{"compound": "clean TiN(100) slab", "system": "surface Ti atom (bonded to 5 N, and to N of the adsorbate; 0.1 Å below the adsorbate-free surface's top heavy atom; one of 2 alike) beside intact adsorbed SiH(NMe2)3, adsorbate coverage of 0.86 per nm²", "method": "RPBE ΔSCF on r2SCAN+rVV10 geometries", "remark": "its lab check passed, but had no case like this", "core-level Ti 2p3/2 binding-energy shift (relative to the substrate's own line) [eV]": -0.01}
{"compound": "clean C54 TiSi₂(001) surface", "system": "surface Ti atom (bonded to 8 Si, and to Cl of the adsorbate; 0.1 Å above the adsorbate-free surface's top heavy atom; one of 3 alike) beside intact adsorbed BCl3, adsorbate coverage of 0.64 per nm²", "method": "RPBE ΔSCF on r2SCAN+rVV10 geometries", "remark": "its lab check passed, but had no case like this; the thin slab distorts; the surface is metastable, as it has a lower form", "core-level Ti 2p3/2 binding-energy shift (relative to the substrate's own line) [eV]": 0.61}
{"compound": "bare (101) surface of anatase TiO₂", "system": "surface Ti atom (bonded to 5 O, and to Cl of the adsorbate; 0.7 Å below the adsorbate-free surface's top heavy atom; one of 3 alike) beside the adsorbed product of the step MoO2Cl* → MoO2* + Cl* (earlier: MoO2Cl2 dissociates at its bond to Cl), adsorbate coverage of 0.86 per nm²", "method": "HSE06 ΔSCF on r2SCAN+rVV10 geometries", "remark": "its lab check passed, but had no case like this; the product may have lower forms; less sure for a transition metal in a compound", "core-level Ti 2p3/2 binding-energy shift (relative to the substrate's own line) [eV]": 0.09}